Computed values

[PET-OMat-S (machine-learned potential)] ScGaAl2N4 [Pmm2], +4.5% biaxial strain in the (001) plane: strain-induced change in total energy = 27.25 meV per atom, average in-plane normal stress (+ tensile, − compressive) = 7.602 GPa
[rVV10] GeAsSe [Pnna], +0.75% uniaxial strain along [010]: strain-induced change in total energy = 0.214 meV per atom, axial stress under uniaxial loading (tensile positive) = 0.342 GPa
[r²SCAN] Ga₃InAs₃N [Pm], uniaxial strain ∥ [001]: +3.6%: strain-induced change in total energy = 10.34 meV per atom, axial stress under uniaxial loading (tensile positive) = 4.439 GPa
[GGA-PBEsol] Ga₂InAlAs₃Sb [Amm2], biaxial ε_∥ = +3%, (001) plane: strain-induced change in total energy = 12.10 meV per atom, average in-plane normal stress (+ tensile, − compressive) = 2.398 GPa
[HSE06] NiCuAg₈ [Cmmm], biaxial ε_∥ = -3%, (001) plane (remark: doubtful): strain-induced change in total energy = 10.51 meV per atom
[GGA-PBEsol] Au3In [Pmmn], +1.5% biaxial strain in the (001) plane (remark: doubtful): strain-induced change in total energy = 3.452 meV per atom
[r²SCAN] ZnCdMgO₃ [P3m1], -1.5% biaxial strain in (0001), no Poisson relaxation: strain-induced change in total energy = 5.278 meV per atom, average in-plane normal stress (+ tensile, − compressive) = -4.184 GPa
[GFN1-xTB (tight binding)] 2H-AlP, +2% biaxial strain in (0001), no Poisson relaxation: strain-induced change in total energy = 8.581 meV per atom, average in-plane normal stress (+ tensile, − compressive) = 3.042 GPa
[MACE-MPA-0+D3(BJ) (machine-learned potential)] chalcopyrite SnCdAs₂, biaxial ε_∥ = -0.8%, (110) plane: strain-induced change in total energy = 0.815 meV per atom, average in-plane normal stress (+ tensile, − compressive) = -0.576 GPa
[r2SCAN+D4] BaSiO₃ [R3̄m], uniaxial strain ∥ [11̄00]: -4.5%: strain-induced change in total energy = 19.83 meV per atom, axial stress under uniaxial loading (tensile positive) = -12.31 GPa
[MACE-MPA-0+D3(BJ) (machine-learned potential)] MgZnO2 [C2/m], -3% uniaxial strain along [010]: strain-induced change in total energy = 6.971 meV per atom, axial stress under uniaxial loading (tensile positive) = -7.798 GPa
[GGA-PBEsol] stannite ZnCu₂GeTe₄, uniaxial strain ∥ [100]: +0.75%: strain-induced change in total energy = 0.210 meV per atom, axial stress under uniaxial loading (tensile positive) = 0.341 GPa